{"formula": "(101) surface of α-cristobalite SiO2 with 4.9 Q³ silanols/nm²", "case": "band of the bend of OH bonded to Si (2 modes per cell) at the reacting site after the step O-MoCl4* + SiH4 → O-MoHCl3* + SiH3Cl (earlier: MoCl5 binds at O-H and loses Cl as HCl), 1.6 nm² supercell", "xc": "r2SCAN+rVV10", "remark": "noisy force constants; the product may have lower forms", "proportion of the band due to the named motion [%]": 70}